DFT results

NaLiHgTe2 (#115) | PET-OMAD-S (machine-learned potential) (remark: without LO-TO splitting) | highest-frequency Γ mode without LO–TO splitting 274 1/cm
HfSn2S5Se, two-dimensional structure, under an in-plane biaxial strain of +2.4% | DFT (PBEsol) | ionization energy 6.3 eV
Ta2O5 (#65), under uniaxial strain of -0.75% in the [010] direction | DFT (PBEsol) (remark: doubtful) | me* 0.39 m_0
W6Mo4Ni5 (#136) | DFT (PBE) | enthalpy of formation 0.0 eV per atom